BiKTeO6 [#149] by DFT-r2SCAN → E_f -1.2 eV atom⁻¹
Ag5PtCa6 [#65] by DFT-r2SCAN → E_f -0.4 eV atom⁻¹
Cs2IF [#129] by r2SCAN+rVV10 → E_f -2.3 eV atom⁻¹
Li2O2 [#160] by DFT-r2SCAN → E_f -1.5 eV atom⁻¹; vs measured: Li2O2 (P63/mmc): formation enthalpy -636 kJ/mol (298 K)